Relaxed structures from a DFT study of the reaction Sc* + TiF4(g) → [1 Ti in Sc's place, with 1 F adsorbed]* + ScF3(g) at a top Sc atom (originally bonded to 5 O) on bare bixbyite Sc2O3(111)

They can include metastable forms and reference structures, such as a clean host or a free molecule. Learned potentials proposed many of the starting structures, and made any amorphous part.

A slab (FO72Sc47Ti), relaxed in r2SCAN+rVV10 with the first 34 atoms held:
121
Lattice="13.8763 0 0 6.9381 12.0172 0 0 0 27.5" pbc="T T F"
O 6.898 2.085 6
O 8.621 4.931 6
O 5.295 5.001 6
O 10.243 1.831 6.31
O 3.403 2.231 6.31
O 7.169 7.955 6.31
O 14.059 1.939 6.417
O 8.526 10.889 6.417
O 19.044 11.206 6.417
O 15.714 4.765 6.463
O 10.146 8.044 6.463
O 15.769 11.226 6.463
Sc 6.938 4.006 6.726
Sc 1.949 0.896 6.787
Sc 12.126 1.24 6.786
Sc 6.74 9.881 6.786
Sc 5.207 1.409 6.898
Sc 10.053 3.804 6.898
Sc 5.555 6.804 6.898
Sc 8.414 1.132 7.011
Sc 13.979 3.92 7.026
Sc 3.711 4.165 7.011
Sc 8.689 6.721 7.011
Sc 10.282 9.968 7.026
Sc 17.368 10.146 7.026
O 13.538 6.071 7.293
Sc 15.597 6.64 7.262
Sc 11.828 7.207 7.261
O 15.726 8.689 7.293
O 12.365 9.275 7.293
Sc 14.204 10.188 7.261
O 12.027 3.328 7.557
O 18.856 8.752 7.557
O 10.745 11.954 7.557
O 6.592 0.075 7.731
O 10.503 5.68 7.742
O 3.71 6.258 7.745
O 5.365 3.082 8.002
O 8.52 3.12 7.992
O 6.92 5.83 8
O 12.256 0.87 8.776
O 1.587 1.011 8.79
O 7.024 10.143 8.788
O 14.205 3.927 9.047
O 10.169 9.762 9.042
O 17.258 10.332 9.028
O 8.803 0.727 9.16
O 3.147 4.022 9.212
O 8.843 7.286 9.211
O 15.414 6.794 9.293
O 12.037 7.3 9.28
O 14.176 9.959 9.284
Sc 19.048 9.257 9.54
Sc 12.35 2.898 9.588
Sc 13.56 5.873 9.614
Sc 12.188 9.36 9.603
Sc 10.208 11.862 9.56
Sc 15.885 8.835 9.675
Sc 0.028 0.012 9.76
Sc 6.94 0.001 9.78
Sc 10.409 6.014 9.785
Sc 17.336 6.01 9.788
Sc 10.618 0.182 9.911
Sc 8.63 2.664 9.964
Sc 1.758 2.751 10.013
Sc 4.929 3.21 9.97
Sc 7.263 6.136 9.963
Sc 8.427 9.121 10.012
O 6.616 2.036 10.297
O 8.788 4.734 10.272
O 5.394 5.242 10.298
O 11.97 4.747 10.377
O 17.668 7.999 10.383
O 11.997 11.295 10.362
O 3.563 1.676 10.536
O 10.607 2.231 10.542
O 6.597 8.083 10.522
O 13.784 1.861 10.79
O 19.278 10.992 10.772
O 8.608 11.154 10.779
O 13.904 6.181 11.582
O 12.306 8.909 11.571
O 15.52 9.035 11.654
O 17.099 5.775 11.844
O 10.312 6.333 11.848
O 14.226 11.932 11.814
O 17.103 11.945 11.806
O 1.936 3.262 12.021
O 8.754 8.703 12.047
O 8.409 2.787 12.182
Sc 6.621 1.81 12.331
O 5.084 3.327 12.29
Sc 9.001 4.788 12.295
Sc 5.215 5.373 12.312
O 7.273 5.953 12.266
Sc 3.448 1.877 12.546
Sc 17.107 7.876 12.547
Sc 6.813 8.083 12.521
Sc 12.114 5.261 12.563
Sc 12.412 10.884 12.551
Ti 18.882 11.109 12.625
Sc 10.303 1.878 12.671
Sc 15.255 5.221 12.692
Sc 10.777 8.202 12.676
Sc 14.058 2.115 12.772
Sc 13.907 8.06 12.845
Sc 8.692 10.793 12.767
Sc 15.639 10.826 12.849
O 6.637 10.16 13.041
O 5.033 0.783 13.089
O 12.253 0.892 13.113
O 10.667 3.869 13.056
O 5.095 7.259 13.115
O 1.756 0.813 13.153
O 17.609 9.908 13.232
O 10.562 10.193 13.233
O 13.638 4.031 13.27
O 15.538 7.043 13.571
O 12.21 7.086 13.558
O 13.915 9.966 13.587
F 9.071 0.693 13.932

A slab (FO72Sc47Ti), relaxed in r2SCAN+rVV10 with the first 34 atoms held:
121
Lattice="13.8763 0 0 6.9381 12.0172 0 0 0 27.5" pbc="T T F"
O 6.898 2.085 6
O 8.621 4.931 6
O 5.295 5.001 6
O 10.243 1.831 6.31
O 3.403 2.231 6.31
O 7.169 7.955 6.31
O 14.059 1.939 6.417
O 8.526 10.889 6.417
O 19.044 11.206 6.417
O 15.714 4.765 6.463
O 10.146 8.044 6.463
O 15.769 11.226 6.463
Sc 6.938 4.006 6.726
Sc 1.949 0.896 6.787
Sc 12.126 1.24 6.786
Sc 6.74 9.881 6.786
Sc 5.207 1.409 6.898
Sc 10.053 3.804 6.898
Sc 5.555 6.804 6.898
Sc 8.414 1.132 7.011
Sc 13.979 3.92 7.026
Sc 3.711 4.165 7.011
Sc 8.689 6.721 7.011
Sc 10.282 9.968 7.026
Sc 17.368 10.146 7.026
O 13.538 6.071 7.293
Sc 15.597 6.64 7.262
Sc 11.828 7.207 7.261
O 15.726 8.689 7.293
O 12.365 9.275 7.293
Sc 14.204 10.188 7.261
O 12.027 3.328 7.557
O 18.856 8.752 7.557
O 10.745 11.954 7.557
O 6.6 0.082 7.751
O 10.498 5.676 7.757
O 3.711 6.259 7.752
O 5.366 3.078 7.991
O 8.525 3.112 7.988
O 6.922 5.834 7.991
O 12.233 0.85 8.776
O 1.566 1.002 8.777
O 7.009 10.165 8.786
O 14.212 3.935 9.039
O 10.174 9.761 9.042
O 17.249 10.339 9.036
O 8.815 0.719 9.193
O 3.145 4.023 9.207
O 8.848 7.288 9.22
O 15.417 6.773 9.288
O 12.03 7.299 9.288
O 14.187 9.966 9.29
Sc 12.394 2.909 9.548
Sc 19.04 9.266 9.532
Sc 10.2 11.853 9.55
Sc 13.549 5.883 9.613
Sc 15.887 8.794 9.609
Sc 12.195 9.361 9.611
Sc 0.022 0.017 9.757
Sc 6.931 0.032 9.819
Sc 3.496 5.99 9.816
Sc 10.383 5.995 9.827
Sc 10.611 0.17 9.955
Sc 1.761 2.743 9.995
Sc 8.636 2.658 9.967
Sc 4.913 3.206 9.973
Sc 7.26 6.158 9.973
Sc 8.425 9.132 10.004
O 6.636 2.086 10.332
O 8.752 4.704 10.335
O 5.424 5.229 10.33
O 11.971 4.741 10.381
O 17.67 7.99 10.372
O 11.999 11.303 10.378
O 3.534 1.647 10.493
O 10.682 2.243 10.481
O 6.588 8.137 10.491
O 13.783 1.861 10.779
O 19.228 11.015 10.799
O 8.596 11.165 10.775
O 13.891 6.191 11.582
O 12.305 8.916 11.577
O 15.494 8.95 11.592
O 17.125 5.749 11.862
O 10.276 6.336 11.871
O 14.241 11.957 11.852
O 10.122 0.035 11.952
O 1.92 3.243 12.003
O 8.741 8.748 12.045
O 8.589 2.599 12.13
O 4.916 3.288 12.133
O 7.317 6.13 12.131
Sc 6.602 2.007 12.394
Sc 8.855 4.72 12.392
Sc 5.371 5.297 12.391
Sc 3.449 1.853 12.503
Sc 10.537 2.039 12.477
Sc 17.138 7.779 12.532
Sc 6.797 8.106 12.487
Sc 12.082 5.298 12.559
Sc 15.613 10.643 12.644
Sc 12.434 10.927 12.556
Sc 15.257 5.205 12.671
Sc 10.757 8.217 12.664
Ti 18.888 11.117 12.651
Sc 14.096 2.125 12.764
Sc 13.883 8.019 12.844
Sc 8.696 10.805 12.767
O 5.086 0.838 13.104
O 12.299 0.921 13.116
O 10.631 3.95 13.094
O 5.117 7.206 13.128
O 6.62 10.2 13.066
O 1.759 0.809 13.165
O 13.615 4.031 13.246
O 17.599 9.874 13.164
O 10.573 10.228 13.222
F 6.955 4.003 13.459
O 15.534 7.019 13.563
O 12.191 7.105 13.567
O 13.953 9.946 13.566

A slab (FO72Sc47Ti), relaxed in r2SCAN+rVV10 with the first 34 atoms held:
121
Lattice="13.8763 0 0 6.9381 12.0172 0 0 0 27.5" pbc="T T F"
O 6.898 2.085 6
O 8.621 4.931 6
O 5.295 5.001 6
O 10.243 1.831 6.31
O 3.403 2.231 6.31
O 7.169 7.955 6.31
O 14.059 1.939 6.417
O 8.526 10.889 6.417
O 19.044 11.206 6.417
O 15.714 4.765 6.463
O 10.146 8.044 6.463
O 15.769 11.226 6.463
Sc 6.938 4.006 6.726
Sc 1.949 0.896 6.787
Sc 12.126 1.24 6.786
Sc 6.74 9.881 6.786
Sc 5.207 1.409 6.898
Sc 10.053 3.804 6.898
Sc 5.555 6.804 6.898
Sc 8.414 1.132 7.011
Sc 13.979 3.92 7.026
Sc 3.711 4.165 7.011
Sc 8.689 6.721 7.011
Sc 10.282 9.968 7.026
Sc 17.368 10.146 7.026
O 13.538 6.071 7.293
Sc 15.597 6.64 7.262
Sc 11.828 7.207 7.261
O 15.726 8.689 7.293
O 12.365 9.275 7.293
Sc 14.204 10.188 7.261
O 12.027 3.328 7.557
O 18.856 8.752 7.557
O 10.745 11.954 7.557
O 6.602 0.076 7.736
O 3.709 6.271 7.731
O 10.497 5.679 7.751
O 5.378 3.079 7.993
O 8.524 3.116 7.997
O 6.926 5.833 8.004
O 12.205 0.848 8.777
O 1.571 0.974 8.777
O 7.007 10.14 8.801
O 14.2 3.929 9.031
O 17.253 10.342 9.036
O 10.171 9.77 9.052
O 8.816 0.723 9.182
O 3.161 4.028 9.17
O 8.845 7.287 9.228
O 15.418 6.785 9.281
O 12.049 7.293 9.292
O 14.184 9.96 9.283
Sc 19.044 9.254 9.542
Sc 12.379 2.907 9.555
Sc 15.891 8.8 9.598
Sc 12.182 9.356 9.613
Sc 10.213 11.897 9.59
Sc 13.585 5.865 9.68
Sc 0.013 0.013 9.757
Sc 3.467 5.997 9.778
Sc 10.42 6.018 9.798
Sc 13.873 12.016 9.776
Sc 1.77 2.735 9.949
Sc 10.599 0.172 9.966
Sc 8.616 2.667 9.953
Sc 4.924 3.207 9.97
Sc 7.256 6.141 9.973
Sc 8.434 9.13 10.025
O 6.647 2.039 10.266
O 8.781 4.723 10.305
O 5.392 5.27 10.301
O 11.979 4.738 10.393
O 17.665 7.996 10.354
O 12.006 11.299 10.374
O 10.628 2.259 10.515
O 6.598 8.096 10.538
O 3.567 1.714 10.55
O 13.734 1.828 10.756
O 19.21 11.01 10.807
O 8.596 11.167 10.786
O 13.949 6.132 11.642
O 12.289 8.91 11.579
O 15.485 8.952 11.584
O 15.684 3.263 11.842
O 17.106 5.78 11.82
O 14.221 11.932 11.832
O 10.31 6.352 11.852
O 10.068 0.05 11.955
O 8.748 8.732 12.069
O 5.171 3.344 12.18
Sc 6.589 1.834 12.292
O 8.463 2.727 12.276
Sc 9.001 4.819 12.316
Sc 5.191 5.368 12.337
O 7.275 5.967 12.288
Sc 10.488 2.036 12.512
Sc 17.112 7.82 12.525
Sc 6.818 8.087 12.531
Sc 12.189 5.281 12.579
Sc 12.388 10.92 12.562
Sc 3.419 2.127 12.699
Sc 14.086 2.132 12.734
Sc 10.772 8.216 12.688
Sc 15.594 10.629 12.655
Ti 18.885 11.116 12.658
Sc 13.908 7.975 12.845
Sc 8.712 10.856 12.778
Sc 15.411 5.084 12.883
O 5.002 0.842 13.072
O 12.259 0.923 13.109
O 10.695 3.939 13.073
O 5.095 7.27 13.114
O 6.62 10.2 13.066
O 1.774 0.869 13.153
O 17.576 9.896 13.17
O 10.562 10.214 13.25
O 13.657 4.011 13.325
O 15.573 7.044 13.588
O 12.209 7.091 13.578
O 13.933 9.94 13.556
F 3.033 3.83 13.944

A slab (FO72Sc47Ti), relaxed in r2SCAN+rVV10 with the first 34 atoms held:
121
Lattice="13.8763 0 0 6.9381 12.0172 0 0 0 27.5" pbc="T T F"
O 6.898 2.085 6
O 8.621 4.931 6
O 5.295 5.001 6
O 10.243 1.831 6.31
O 3.403 2.231 6.31
O 7.169 7.955 6.31
O 14.059 1.939 6.417
O 8.526 10.889 6.417
O 19.044 11.206 6.417
O 15.714 4.765 6.463
O 10.146 8.044 6.463
O 15.769 11.226 6.463
Sc 6.938 4.006 6.726
Sc 1.949 0.896 6.787
Sc 12.126 1.24 6.786
Sc 6.74 9.881 6.786
Sc 5.207 1.409 6.898
Sc 10.053 3.804 6.898
Sc 5.555 6.804 6.898
Sc 8.414 1.132 7.011
Sc 13.979 3.92 7.026
Sc 3.711 4.165 7.011
Sc 8.689 6.721 7.011
Sc 10.282 9.968 7.026
Sc 17.368 10.146 7.026
O 13.538 6.071 7.293
Sc 15.597 6.64 7.262
Sc 11.828 7.207 7.261
O 15.726 8.689 7.293
O 12.365 9.275 7.293
Sc 14.204 10.188 7.261
O 12.027 3.328 7.557
O 18.856 8.752 7.557
O 10.745 11.954 7.557
O 6.602 0.081 7.744
O 10.51 5.672 7.738
O 3.706 6.261 7.738
O 5.37 3.078 7.999
O 8.522 3.109 8
O 6.916 5.823 7.993
O 12.211 0.866 8.791
O 1.577 1.03 8.777
O 6.979 10.177 8.786
O 14.213 3.931 9.039
O 10.175 9.774 9.033
O 17.26 10.335 9.046
O 8.814 0.719 9.196
O 3.149 4.019 9.197
O 8.845 7.271 9.179
O 15.414 6.777 9.281
O 12.04 7.294 9.281
O 14.171 9.952 9.294
Sc 12.38 2.912 9.558
Sc 13.552 5.877 9.605
Sc 15.891 8.807 9.608
Sc 19.073 9.231 9.574
Sc 10.204 11.868 9.557
Sc 12.161 9.339 9.675
Sc 0.02 0.029 9.756
Sc 3.467 6.002 9.777
Sc 10.405 6.019 9.789
Sc 13.869 12.005 9.788
Sc 10.602 0.161 9.98
Sc 8.624 2.667 9.963
Sc 1.768 2.752 10.004
Sc 4.932 3.217 9.959
Sc 7.259 6.149 9.966
Sc 8.413 9.129 9.954
O 6.638 2.05 10.297
O 8.804 4.71 10.303
O 5.384 5.239 10.27
O 11.977 4.744 10.366
O 17.663 7.985 10.367
O 11.991 11.297 10.388
O 3.574 1.685 10.525
O 10.64 2.252 10.525
O 6.629 8.069 10.549
O 8.59 11.226 10.749
O 13.785 1.88 10.786
O 19.23 11.011 10.817
O 13.894 6.199 11.578
O 12.219 8.898 11.637
O 15.495 8.969 11.588
O 17.115 5.778 11.842
O 10.307 6.339 11.835
O 14.226 11.923 11.835
O 8.815 8.84 11.861
O 10.073 0.049 11.967
O 1.953 3.277 12.008
O 7.259 5.886 12.189
Sc 6.613 1.82 12.312
O 8.47 2.717 12.29
O 5.098 3.331 12.276
Sc 9.01 4.824 12.333
Sc 5.235 5.386 12.293
Sc 3.466 1.888 12.539
Sc 10.504 2.02 12.519
Sc 17.161 7.835 12.533
Sc 12.128 5.305 12.556
Sc 12.367 10.848 12.575
Sc 15.263 5.235 12.684
Sc 7.06 7.968 12.682
Sc 15.607 10.631 12.663
Sc 8.702 10.814 12.738
Ti 18.944 11.081 12.673
Sc 14.105 2.138 12.766
Sc 13.831 8.019 12.847
Sc 10.574 8.157 12.875
O 1.784 0.838 13.148
O 5.044 0.786 13.09
O 12.303 0.909 13.107
O 10.703 3.929 13.075
O 5.169 7.271 13.084
O 6.661 10.171 13.076
O 17.601 9.887 13.174
O 13.653 4.046 13.259
O 10.53 10.206 13.304
O 15.544 7.05 13.55
O 12.186 7.064 13.593
O 13.933 9.938 13.573
F 8.686 7.549 13.975
